DFT results

| Compound | Case | Method | Remark | Ionic polarization from formal charges [μC/cm²] |
|---|---|---|---|---|
| perovskite SrTiO$_3$ with 2 substitutional Er_Ti and 1 V_O in 8 formula units | lowest arrangement found, stress-free, space group P1, pseudocubic axes a ≤ b ≤ c | DFT (LDA) | not checked against measurements; the cell is polar, so this may be a frozen ferroelectric's response; omits the quantum motion that keeps real SrTiO3 non-polar; includes local shifts around the defects | 12.9 |
| rutile-phase TiO$_2$ containing 2 Ga and 1 W in place of Ti atoms per 16 formula units | lowest arrangement found, stress-free, space group Fmm2, the ideal rutile cell's axes a ≤ b | DFT (PBEsol) | not checked against measurements; the cell is polar, so this may be a frozen ferroelectric's response; undoped rutile TiO2 comes out much too soft; includes local shifts around the defects | 4.5 |
| rutile TiO2 with 2 Sc for Ti and 1 O vacancy in 8 formula units | lowest arrangement found, (101) film clamped to the lattice of MoO2, space group P1, the ideal rutile cell's axes | DFT (PBEsol) | not checked against measurements; the film keeps a shear from its dopants' order; undoped rutile TiO2 comes out much too soft; includes local shifts around the defects | 8.2 |
| perovskite BaTiO3 with 2 K for Ba and 2 Nb for Ti in 8 formula units | one quasi-random cell, stress-free, space group Cm, pseudocubic axes a ≤ b ≤ c | r²SCAN+rVV10 | not checked against measurements; the cell is polar, so this may be a frozen ferroelectric's response; includes local shifts around the defects | 19.8 |
| rutile-phase TiO$_2$ containing 3 Ta and 1 Li in place of Ti atoms per 16 formula units | lowest arrangement found, stress-free, space group Cm, the ideal rutile cell's axes a ≤ b | DFT (PBEsol) | not checked against measurements; the rutile cell can't hold a distortion that may lower it; functionals disagree on how polar it is; the cell is polar, so this may be a frozen ferroelectric's response; undoped rutile TiO2 comes out much too soft; includes local shifts around the defects | 6.8 |
| Ruddlesden-Popper Sr$_5$Ti$_4$O$_{13}$ with 1 Sr replaced by La and 1 Ti replaced by Sc per 2 formula units | lowest arrangement found, stress-free, space group P1, the ideal Ruddlesden-Popper cell's axes a ≤ b | DFT (PBEsol) | not checked against measurements; the cell is polar, so this may be a frozen ferroelectric's response; includes local shifts around the defects | 5.2 |
| rutile TiO2 with 2 Ga for Ti and 1 O vacancy in 8 formula units | lowest arrangement found, (101) film clamped to the lattice of RuO2, space group P1, the ideal rutile cell's axes | DFT (LDA) | not checked against measurements; for one orientation of the dopants; the film keeps a shear from its dopants' order; undoped rutile TiO2 comes out much too soft; includes local shifts around the defects | 10.9 |
| CaTiO$_3$ (perovskite, 8 f.u. cell, 2 Na in place of Ca, 2 Ta in place of Ti) | one quasi-random cell, stress-free, space group P1, pseudocubic axes a ≤ b ≤ c | r²SCAN+rVV10 | not checked against measurements; the perovskite cell's tilts and polarity may come from its cation order; the cell is polar, so this may be a frozen ferroelectric's response; includes local shifts around the defects | 14.2 |
| rutile-phase TiO$_2$ containing 1 La and 1 Sb in place of Ti atoms per 16 formula units | lowest arrangement found, stress-free, space group P1, the ideal rutile cell's axes a ≤ b | DFT (LDA) | not checked against measurements; the rutile cell is partly reconstructed; the rutile cell can't hold a distortion that may lower it; the cell is polar, so this may be a frozen ferroelectric's response; undoped rutile TiO2 comes out much too soft; includes local shifts around the defects | 12.2 |
| perovskite BaZrO$_3$ with 1 Ba replaced by Mg in a supercell of 8 formula units | stress-free, space group Amm2, pseudocubic axes a ≤ b ≤ c | DFT (LDA) | not checked against measurements; the cell is polar, so this may be a frozen ferroelectric's response; includes local shifts around the defects | 17.6 |
| perovskite-type SrTiO$_3$/SrHfO$_3$ superlattice with (001) interfaces | 3 and 1 cation planes in turn, stress-free, space group Pc, pseudocubic axes a ≤ b | r²SCAN+rVV10 | not checked against measurements; functionals disagree on how polar it is; the cell is polar, so this may be a frozen ferroelectric's response; its symmetry isn't settled; omits the quantum motion that keeps real SrTiO3 non-polar | 13.0 |
| BaTiO$_3$ (perovskite, 8 f.u. cell, 1 In in place of Ti, 1 F in place of O) | lowest arrangement found, stress-free, space group P1, pseudocubic axes a ≤ b ≤ c | DFT (PBEsol) | not checked against measurements; the cell is polar, so this may be a frozen ferroelectric's response; includes local shifts around the defects | 19.0 |
| perovskite SrZrO3 with 2 Na for Sr and 1 O vacancy in 8 formula units | lowest arrangement found, stress-free, space group Pm, pseudocubic axes a ≤ b ≤ c | DFT (PBEsol) | not checked against measurements; the cell is polar, so this may be a frozen ferroelectric's response; includes local shifts around the defects | 6.4 |
| perovskite-type SrTiO$_3$/SrHfO$_3$ superlattice with (001) interfaces | 2 and 2 cation planes in turn, stress-free, space group Pmc21, pseudocubic axes a ≤ b | DFT (PBEsol) | not checked against measurements; the cell is polar, so this may be a frozen ferroelectric's response; omits the quantum motion that keeps real SrTiO3 non-polar | 13.7 |
| perovskite BaTiO$_3$ supercell of 8 formula units with 1 Ti replaced by Mg and another 1 by W | lowest arrangement found, stress-free, space group Cm, pseudocubic axes a ≤ b ≤ c | DFT (PBEsol) | not checked against measurements; the cell is polar, so this may be a frozen ferroelectric's response; includes local shifts around the defects | 16.4 |
| periodically repeated stack of (001)-oriented TiO$_2$ and ZrO$_2$ layers on a common anatase lattice | 5 and 1 cation planes in turn, stress-free, space group C2, the ideal anatase cell's axes a ≤ b | r²SCAN+rVV10 | not checked against measurements; functionals disagree on whether it's polar; the cell is polar, so this may be a frozen ferroelectric's response | 1.6 |
| perovskite BaTiO$_3$ supercell of 8 formula units with 1 Ti replaced by In and another 1 by Ta | lowest arrangement found, stress-free, space group Cm, pseudocubic axes a ≤ b ≤ c | DFT (LDA) | not checked against measurements; the cell is polar, so this may be a frozen ferroelectric's response; includes local shifts around the defects | 16.9 |
| BaTiO$_3$ (perovskite, 8 f.u. cell, 1 Ca in place of Ba, 1 Zr in place of Ti) | one quasi-random cell, stress-free, space group R3m, pseudocubic axes a ≤ b ≤ c | DFT (LDA) | not checked against measurements; the cell is polar, so this may be a frozen ferroelectric's response; includes local shifts around the defects | 21.9 |